Simulation summary

We ran PBEsol on HSE06 geometries on a defect pair of a Ga substitutional on Al and a vacancy on the N sublattice (GaAl–VN) in wurtzite aluminum nitride (charge -2, spin 1/2, about Cs symmetry, nucleus: Al with 3 N at 1.94 to 1.96 Å, 2.71 Å from the atom with the most spin, mean of 2 alike) and found that its quadrupole coupling eQVzz/h of ²⁷Al is 6.12 MHz and its net spin on the atom (in its Voronoi cell) is 0.176 electrons.
When Zr on Al's site next to interstitial H in α-Al2O3 in R-3c (charge -2, spin 1, about C3 symmetry, nucleus: Al with 6 O at 1.83 to 2.02 Å, 3.44 Å from the atom with the most spin, mean of 3 alike) is calculated with PBEsol on HSE06 geometries (remark: not a gapped ground state in this method), the quadrupole coupling eQVzz/h of ²⁷Al is -7.35 MHz and the net spin on the atom (in its Voronoi cell) is 0.005 electrons.